Simulation summary

According to DFT (LDA), a (110) film of Ru2CoCuAl4 (about 8 Å thick, with Ir for the outermost Al) has a DOS within ~0.2 eV of EF of 0.919 states/eV per atom, an electron spin polarization in an energy window around EF of -13.09 % and a highest spin magnetic moment among all atomic sites of 1.045 μB.
According to HSE06+D3(BJ), a neutral Te self-interstitial (Teᵢ) in Fe₃GeTe₂ (P6₃/mmc) (36-atom supercell) has a net spin magnetic moment per cell of 48.56 μB and a highest spin magnetic moment among all atomic sites of 3.168 μB.
At the DFT-HSE06 level, BaAl₂S₂Se₂ (Cccm) shows a computed band gap of 4.3 eV.
According to DFT-PBEsol, a substitutional Br impurity at the Te site (BrTe) (site 3 of 3) in La₆GeTe₅ (C2/m) (site fraction 1/15) has a DOS within ~0.4 eV of EF of 0.587 states/eV per atom.
According to DFT-PBEsol, a substitutional Sb impurity at the Ge site (SbGe) in GeSi₄ (I4₁/a) (site fraction 1/8) has a substitution energy of 0.9 eV.
At the r2SCAN+SOC level, Sr₂IrCdIn (Cm) shows a DOS within ~0.4 eV of EF of 0.606 states/eV per atom.
According to DFT-PBEsol, a substitutional Zn impurity at the Ir site (ZnIr) in B2 IrAl (Pm3̄m) (site fraction 1/16) has a substitution energy of 1.8 eV.
According to DFT-r2SCAN, a neutral La-site vacancy (VLa) in LaRu₂GeSi (I4mm) (25-atom supercell) has a DOS within ~0.4 eV of EF of 0.466 states/eV per atom.